Formula, Symmetry, System, Functional, Remark, Result
MnPd5, P-62m, +4.5% shear strain between [1-100] and [11-20], PBEsol, not the ground state, D(E) averaged from about 0.2 eV below to about 0.2 eV above EF 1.276 states/eV per atom; spin polarization around the Fermi energy 19.91 %; largest atomic spin magnetic moment 3.930 μB; energy difference ΔE with respect to the unstrained lattice 4.220 meV per atom; shear stress 2.160 GPa
AgPt3, Pmmm, -, HSE06, -, D(E) averaged from about 0.2 eV below to about 0.2 eV above EF 0.828 states/eV per atom; mean Fermi velocity ⟨vF⟩ 4.382 10⁵ m/s
tetragonal Al₂RuTi, "P4/mmm, no. 123", -, WC, -, D(E) averaged from about 0.2 eV below to about 0.2 eV above EF 0.923 states/eV per atom; mean Fermi velocity ⟨vF⟩ 3.104 10⁵ m/s
TaAs2, P4/nmm, -, HSE06, -, D(E) averaged from about 0.2 eV below to about 0.2 eV above EF 0.326 states/eV per atom
tetragonal MoZrN, "P4/nmm, no. 129", 16 GPa, r²SCAN, -, D(E) averaged from about 0.2 eV below to about 0.2 eV above EF 0.383 states/eV per atom
cubic Cu₂AgTi, "Fm-3m, no. 225", -, HISS+SOC, -, D(E) averaged from about 0.2 eV below to about 0.2 eV above EF 0.615 states/eV per atom; mean Fermi velocity ⟨vF⟩ 4.391 10⁵ m/s
trigonal Sn₂NiAuPd, "P3m1, no. 156", under biaxial strain of -0.5% in the (10-10) plane, LDA (VWN), -, D(E) averaged from about 0.2 eV below to about 0.2 eV above EF 0.420 states/eV per atom
tetragonal Zn₄Rh₂La, "I4/mmm, no. 139", -, HSE06, -, D(E) averaged from about 0.2 eV below to about 0.2 eV above EF 0.348 states/eV per atom
hexagonal AlAuCa, "P-62m, no. 189", fixed CaCuAl cell, r2SCAN+SOC, -, D(E) averaged from about 0.2 eV below to about 0.2 eV above EF 0.490 states/eV per atom
orthorhombic PtRhFeV, "Pmmm, no. 47", uniaxially strained by +0.5% along [001], r²SCAN, doubtful, "D(E) averaged from about 0.2 eV below to about 0.2 eV above EF 0.505 states/eV per atom; mean Fermi velocity ⟨vF⟩ 3.930 10⁵ m/s; spin polarization around the Fermi energy -75.39 %; largest atomic spin magnetic moment 3.152 μB; energy difference ΔE with respect to the unstrained lattice 0.244 meV per atom; σ (uniaxial, tension positive) 1.032 GPa"
cubic CdCu₄Sc, "F-43m, no. 216", under biaxial strain of -1.2% in the (110) plane, r²SCAN, -, D(E) averaged from about 0.2 eV below to about 0.2 eV above EF 0.469 states/eV per atom; energy difference ΔE with respect to the unstrained lattice 3.076 meV per atom; mean in-plane normal stress in the tension-positive convention -2.937 GPa
cubic Cu₄AuHf, "F-43m, no. 216", 8 GPa, PBEsol, -, D(E) averaged from about 0.2 eV below to about 0.2 eV above EF 0.524 states/eV per atom
tetragonal AuPt₂Hf, "I4/mmm, no. 139", "+1% (001) biaxial strain, out-of-plane dimension fixed", HSE06, -, D(E) averaged from about 0.2 eV below to about 0.2 eV above EF 0.236 states/eV per atom; mean Fermi velocity ⟨vF⟩ 8.278 10⁵ m/s; energy difference ΔE with respect to the unstrained lattice 4.782 meV per atom; mean in-plane normal stress in the tension-positive convention 4.490 GPa
InB3As4, R3m, at 10 GPa, r²SCAN, -, D(E) averaged from about 0.2 eV below to about 0.2 eV above EF 0.179 states/eV per atom
tetragonal AuVZr, "P4/nmm, no. 129", 2.5 GPa, MS2, -, D(E) averaged from about 0.2 eV below to about 0.2 eV above EF 0.994 states/eV per atom
cubic W₄ZrHf, "F-43m, no. 216", -, mBEEF, -, D(E) averaged from about 0.2 eV below to about 0.2 eV above EF 0.426 states/eV per atom
rhombohedral SnHfS₂, "R-3m, no. 166", -, rev-vdW-DF2, -, D(E) averaged from about 0.2 eV below to about 0.2 eV above EF 0.454 states/eV per atom; mean Fermi velocity ⟨vF⟩ 6.760 10⁵ m/s
YCoC2, Amm2, -, OFR2, -, D(E) averaged from about 0.2 eV below to about 0.2 eV above EF 0.390 states/eV per atom; mean Fermi velocity ⟨vF⟩ 2.282 10⁵ m/s
cubic AlPd, "Pm-3m, no. 221", fixed PdCu cell, r²SCAN, -, D(E) averaged from about 0.2 eV below to about 0.2 eV above EF 0.284 states/eV per atom; mean Fermi velocity ⟨vF⟩ 10.66 10⁵ m/s; Drude plasma energy ħω_p averaged over directions 8.527 eV; direction-averaged ρλ 7.776 10⁻¹⁶ Ω m²
tetragonal Ni₂ZrP₂, "I4/mmm, no. 139", under biaxial strain of -0.5% in the (100) plane, MS-B86bl, -, D(E) averaged from about 0.2 eV below to about 0.2 eV above EF 0.316 states/eV per atom; energy difference ΔE with respect to the unstrained lattice 0.720 meV per atom; mean in-plane normal stress in the tension-positive convention -1.838 GPa
tetragonal Ni₂ZnSi₂, "I4/mmm, no. 139", -, r²SCAN, -, D(E) averaged from about 0.2 eV below to about 0.2 eV above EF 0.469 states/eV per atom; Drude plasma energy ħω_p averaged over directions 5.891 eV; basal-plane Drude plasma energy ħω_p 5.488 eV; c-axis Drude plasma frequency 6.623 eV; direction-averaged ρλ 9.389 10⁻¹⁶ Ω m²; ab-plane ρ × λ 10.39 10⁻¹⁶ Ω m²
tetragonal Y₂La₃Mg, "P4/mmm, no. 123", uniaxially strained by -0.75% along [110], optB88-vdW, -, "D(E) averaged from about 0.2 eV below to about 0.2 eV above EF 1.470 states/eV per atom; energy difference ΔE with respect to the unstrained lattice 0.145 meV per atom; σ (uniaxial, tension positive) -0.157 GPa"
tetragonal Hg₄MgO₅, "I4/m, no. 87", fixed MgCd₄O₅ cell, PBEsol, -, D(E) averaged from about 0.2 eV below to about 0.2 eV above EF 0.252 states/eV per atom
tetragonal VTaGe, "I4/mmm, no. 139", -, r²SCAN, -, D(E) averaged from about 0.2 eV below to about 0.2 eV above EF 0.561 states/eV per atom; Drude plasma energy ħω_p averaged over directions 3.956 eV; basal-plane Drude plasma energy ħω_p 3.962 eV; c-axis Drude plasma frequency 3.943 eV; direction-averaged ρλ 13.59 10⁻¹⁶ Ω m²; ab-plane ρ × λ 13.63 10⁻¹⁶ Ω m²